Computed values

monoclinic ZnSc$_{6}$P$_{2}$Se$_{3}$ (C2/m) / DFT-r2SCAN / elastic tensor component C$_{44}$ 76.7 GPa / elastic tensor component C$_{55}$ 42.1 GPa / elastic tensor component C$_{66}$ 36.2 GPa / elastic tensor component C$_{15}$ 16.1 GPa / elastic tensor component C$_{25}$ -10.3 GPa / elastic tensor component C$_{35}$ -10.0 GPa
monoclinic strontium sulphite (P2$_{1}$/m) / DFT-r2SCAN / elastic tensor component C$_{11}$ 137 GPa / elastic tensor component C$_{12}$ 49.3 GPa / elastic tensor component C$_{13}$ 34.4 GPa / elastic tensor component C$_{22}$ 128 GPa / elastic tensor component C$_{23}$ 28.8 GPa / elastic tensor component C$_{33}$ 111 GPa